Computed values

When TiOsP (space group P-62m) (-3% biaxial strain in the (10-10) plane) is calculated with r2SCAN, the theoretical E_gap is 0.00 eV. Experiment gives unstrained TiOsP (C22 (Fe2P type), P-62m) a band gap of 0 eV (a metal, no gap).
When ordered In₀.₇₅Ga₀.₂₅P (space group P-4m2) (biaxial ε∥ = -1.6%, (001) plane) is calculated with PBE+D3, the cell volume per atom is 24.1 Å³ per atom.
When CoNi2Cu3Sn2 (space group Pm) (+1.5% uniaxial strain along [100]) is calculated with PBEsol, the unit-cell parameter a is 4.770 angstrom, the b is 4.217 angstrom, the unit cell dimension c is 5.183 angstrom, the ρ is 9.628 g/cm^3, the average nearest-neighbor distance ⟨dNN⟩ is 2.559 angstrom and the shortest center-to-vertex distance in the Co coordination polyhedron is 2.589 angstrom.
When a 2D form of SnZnSSe (ΔL/L0 = +2% along the in-plane direction orthogonal to a shortest lattice vector, other dimensions clamped) is calculated with PBEsol, the theoretical E_gap is 0.30 eV.